As measured, bulk ZnSe0.5Te0.5 (alloy, F-43m) has a band gap of 2.12 eV. With LDA, we obtain for a (112̄0)-oriented ordered ZnSe₀.₅Te₀.₅ surface (P3m1) (4.2 Å film) a computed smallest direct gap of 2.861 eV. As measured, bulk In0.5Ga0.5As (alloy, F-43m) has a band gap of 0.81 eV. With r2SCAN+rVV10, we obtain for a (112̄0)-oriented ordered In₀.₅Ga₀.₅As surface (P3m1) (10.4 Å film) a computed smallest direct gap of 1.290 eV.